First-principles data

[DFT (PBEsol)] (100)-oriented TiTaSi surface in P4/nmm, tetragonal, 10.7 Å slab: density of states within about 0.2 eV of the Fermi level = 0.836 states/eV per atom
[DFT (r2SCAN)] FePt3Ni12 in I4/mmm, tetragonal, neutral vacancy on the Ni sublattice (VNi) (next to 8 Ni and 4 Pt), 32-atom supercell: mean outward shift of the defect site's first shell of neighbours = -0.015 Å, largest shift of a host atom = 0.049 Å
[DFT (PBEsol)] Nb4V2C3, (10-10) film, about 9 Å thick ({11-20} on the underlying hexagonal axes), with Ta for the outermost Nb: net moment = 0.06 μB/atom
[r²SCAN+D3(BJ)-ATM] NbS2Br2, I substituting for Br in a sheet, 1 in 12: ionization energy = 5.86 eV
[DFT (r2SCAN)] (101)-oriented FeCo2Al3 surface in P4/mmm, tetragonal, 5.4 Å slab: mean distance to the nearest neighbour = 2.401 Å, distance between the film's outermost nuclei = 4.644 Å, shortest distance between two atoms = 2.357 Å
[hybrid DFT (HSE06)] K2LiCrF6 in Fm-3m, cubic, Pt-for-Cr substitution (PtCr), sublattice concentration 1/4: calculated widest gap near the Fermi level = 2.865 eV, calculated gap between filled and empty levels = 2.865 eV, net spin moment of the cell = 10 μB, largest spin moment on one atom = 2.857 μB
[r²SCAN+D3(BJ)-ATM] (100)-oriented ZrPd7As2 surface in I4/mmm, tetragonal, 4.0 Å slab: work function = 4.59 eV
[DFT-LDA] (100)-oriented Ni3Al surface in Pmmn, orthorhombic, 8.1 Å slab: density of states within about 0.2 eV of the Fermi level = 1.348 states/eV per atom
[DFT-LDA] Zn3In2Se6 in P3m1, trigonal: calculated gap between filled and empty levels = 0.000 eV
[vdW-DF-cx] Cu2SnTe3 in Cm, monoclinic, Se-for-Te substitution (SeTe) (next to 3 Cu and 1 Sn), sublattice concentration 1/15: density of states within about 0.4 eV of the Fermi level = 0.230 states/eV per atom
[HSE12s] AgZrPO5 in C2/c, As substituting for P, 1 in 4: calculated widest gap near the Fermi level = 4.823 eV, calculated gap between filled and empty levels = 4.823 eV
[hybrid DFT (HSE06)] FeAu4, slab model of the (101) surface, parent-cubic {551} orientation, thickness of about 8 Å, with replacement of the outermost gold by mercury: net moment = 0.68 μB/atom